First-principles data

α-rhombohedral B, Fe$_{B}$ (6-fold site), 1 of 48 replaced
functional: DFT (PBEsol)
energy of substitution: 3.0 eV